| Crystal | Symmetry | Functional | Result |
|---|---|---|---|
| MnIn(BO₃)₂ | No. 2 | r2SCAN+U | rms displacement along one axis at 0 K (Mn) 0.037 Å; rms displacement along one axis at 0 K (In) 0.033 Å; rms displacement along one axis at 0 K (B) 0.051 Å; rms displacement along one axis at 0 K (O) 0.054 Å |
| Ca₆PtO₈ | No. 225 | r2SCAN | rms displacement along one axis at 0 K (Ca) 0.045 Å; rms displacement along one axis at 0 K (Pt) 0.026 Å; rms displacement along one axis at 0 K (O) 0.055 Å |
| orthorhombic LiMgN | - | r2SCAN | rms displacement along one axis at 0 K (Li) 0.082 Å; rms displacement along one axis at 0 K (Mg) 0.050 Å; rms displacement along one axis at 0 K (N) 0.055 Å |
| LiEu₂(CN₂)Br₃ | No. 227 | r2SCAN | rms displacement along one axis at 0 K (Li) 0.114 Å; rms displacement along one axis at 0 K (Eu) 0.041 Å; rms displacement along one axis at 0 K (C) 0.058 Å; rms displacement along one axis at 0 K (N) 0.063 Å; rms displacement along one axis at 0 K (Br) 0.053 Å |
| SrMgTe₂ | No. 166 | r2SCAN+rVV10 | rms displacement along one axis at 0 K (Sr) 0.045 Å; rms displacement along one axis at 0 K (Mg) 0.069 Å; rms displacement along one axis at 0 K (Te) 0.041 Å |
| YCu₂O₄ | No. 88 | r2SCAN | rms displacement along one axis at 0 K (Y) 0.034 Å; rms displacement along one axis at 0 K (Cu) 0.037 Å; rms displacement along one axis at 0 K (O) 0.053 Å |
| ordered Cd₀.₅Zn₀.₅Se | No. 122 | r2SCAN+rVV10 | rms displacement along one axis at 0 K (Cd) 0.046 Å; rms displacement along one axis at 0 K (Zn) 0.050 Å; rms displacement along one axis at 0 K (Se) 0.044 Å |
| YAlIrO₆ | No. 163 | r2SCAN | rms displacement along one axis at 0 K (Y) 0.037 Å; rms displacement along one axis at 0 K (Al) 0.044 Å; rms displacement along one axis at 0 K (Ir) 0.026 Å; rms displacement along one axis at 0 K (O) 0.053 Å |
| TaMn₂B₄ | No. 71 | r2SCAN | rms displacement along one axis at 0 K (Ta) 0.024 Å; rms displacement along one axis at 0 K (Mn) 0.036 Å; rms displacement along one axis at 0 K (B) 0.052 Å |
| CoCr2Se3S | Cm | r2SCAN | rms displacement along one axis at 0 K (Co) 0.049 Å; rms displacement along one axis at 0 K (Cr) 0.042 Å; rms displacement along one axis at 0 K (Se) 0.039 Å; rms displacement along one axis at 0 K (S) 0.048 Å |
| HgBeS₂ | No. 33 | r2SCAN | rms displacement along one axis at 0 K (Hg) 0.042 Å; rms displacement along one axis at 0 K (Be) 0.069 Å; rms displacement along one axis at 0 K (S) 0.049 Å |
| HoIrGe₂ | No. 71 | r2SCAN | rms displacement along one axis at 0 K (Ho) 0.034 Å; rms displacement along one axis at 0 K (Ir) 0.029 Å; rms displacement along one axis at 0 K (Ge) 0.040 Å |
| MnFeF₅ | No. 15 | r2SCAN+U | rms displacement along one axis at 0 K (Mn) 0.048 Å; rms displacement along one axis at 0 K (Fe) 0.041 Å; rms displacement along one axis at 0 K (F) 0.072 Å |
| Mn₅Si₂ | No. 92 | r2SCAN | rms displacement along one axis at 0 K (Mn) 0.042 Å; rms displacement along one axis at 0 K (Si) 0.050 Å |
| Ba₂CrSbO₆ | No. 225 | r2SCAN+U | rms displacement along one axis at 0 K (Ba) 0.033 Å; rms displacement along one axis at 0 K (Cr) 0.036 Å; rms displacement along one axis at 0 K (Sb) 0.027 Å; rms displacement along one axis at 0 K (O) 0.057 Å |
| BaLaCuTe3 | Pnma | r2SCAN+rVV10 | rms displacement along one axis at 0 K (Ba) 0.043 Å; rms displacement along one axis at 0 K (La) 0.038 Å; rms displacement along one axis at 0 K (Cu) 0.057 Å; rms displacement along one axis at 0 K (Te) 0.040 Å |
| thiogallate-type CdAl₂Se₄ | - | r2SCAN+rVV10 | rms displacement along one axis at 0 K (Cd) 0.045 Å; rms displacement along one axis at 0 K (Al) 0.053 Å; rms displacement along one axis at 0 K (Se) 0.044 Å |
| RbLiCrO4 | P31c | r2SCAN | rms displacement along one axis at 0 K (Rb) 0.054 Å; rms displacement along one axis at 0 K (Li) 0.084 Å; rms displacement along one axis at 0 K (Cr) 0.044 Å; rms displacement along one axis at 0 K (O) 0.074 Å |
| TbTaO4 | P2/c | r2SCAN | rms displacement along one axis at 0 K (Tb) 0.030 Å; rms displacement along one axis at 0 K (Ta) 0.026 Å; rms displacement along one axis at 0 K (O) 0.054 Å |
| clinopyroxene ZnSiO₃ | No. 15 | r2SCAN | rms displacement along one axis at 0 K (Zn) 0.044 Å; rms displacement along one axis at 0 K (Si) 0.041 Å; rms displacement along one axis at 0 K (O) 0.056 Å |
| FePdSbO₆ | No. 163 | r2SCAN+U | rms displacement along one axis at 0 K (Fe) 0.040 Å; rms displacement along one axis at 0 K (Pd) 0.028 Å; rms displacement along one axis at 0 K (Sb) 0.029 Å; rms displacement along one axis at 0 K (O) 0.052 Å |
| Gd₂Pd₂O₅ | No. 84 | r2SCAN | rms displacement along one axis at 0 K (Gd) 0.032 Å; rms displacement along one axis at 0 K (Pd) 0.032 Å; rms displacement along one axis at 0 K (O) 0.054 Å |
| Ta5AuS | F-43m | r2SCAN | rms displacement along one axis at 0 K (Ta) 0.028 Å; rms displacement along one axis at 0 K (Au) 0.029 Å; rms displacement along one axis at 0 K (S) 0.046 Å |
| AlOCl | No. 59 | r2SCAN+rVV10 | rms displacement along one axis at 0 K (Al) 0.045 Å; rms displacement along one axis at 0 K (O) 0.051 Å; rms displacement along one axis at 0 K (Cl) 0.053 Å |